Computed values

Formula; Symmetry; System; Theory; Remark; Result
Zn2CdHgSe4 (zinc cadmium mercury selenide); P-42m; -; PBE; doubtful: the gap is so narrow that the bands may be inverted; electron effective mass 0.03 m_e
SnBiSbTe4; R3m; -; r2SCAN+rVV10; -; hole mass (harmonic mean over directions) 0.070 m_e
Sn3SSe5; Cm; -; LDA; doubtful; "mean electronic relative permittivity 10.73; long-wavelength refractive index (mean over directions) 3.275"
HfZr3C4 (hafnium zirconium carbide); Pm-3m; neutral Zr vacancy (V_Zr), 32-atom supercell, elemental reference states; PBEsol; -; formation energy 9.4 eV
InTiF4 (indium titanium fluoride); P-43m; -; SevenNet-l3i5 (machine-learned potential); -; lowest optical phonon at the zone centre (negative if imaginary) -29.01 cm⁻¹
Ca2InN (calcium indium nitride); Cmcm; (001) facet, 7.5-Å-thick slab; PET-OMat-S (machine-learned potential); -; surface energy 0.5 J/m2
Tl4V2O7; P-3m1; -; PBE; -; computed band gap 2.6 eV
BiSbSTe2; R3m; -; PET-OMat-S+D3(BJ) (machine-learned potential); -; lowest optical phonon at the zone centre (negative if imaginary) 48.42 cm⁻¹